DFT results

- Nb2Co4Al3 (P-3m1): SevenNet-l3i5 (machine-learned potential) (remark: without LO-TO splitting) highest zone-center phonon 330 cm-1
- β-magnesium pyrovanadate, +1.5% (001) biaxial strain: DFT (r2SCAN) (remark: doubtful) hole mass (harmonic mean over directions) 2.664 m_e
- Ag2PtI3Br (Amm2): DFT-LDA (remark: without LO-TO splitting) highest zone-center phonon 239 cm-1
- CoPt4Ni3Si4 (Pm): SevenNet-0 (machine-learned potential) shear modulus (Hill average) 26.94 GPa, Young's modulus (Hill average) 77.49 GPa, Poisson's ratio (Hill average) 0.438, longitudinal speed of sound in a polycrystal 4.512 km/s, transverse speed of sound in a polycrystal 1.494 km/s, elastic Debye temperature 215.6 K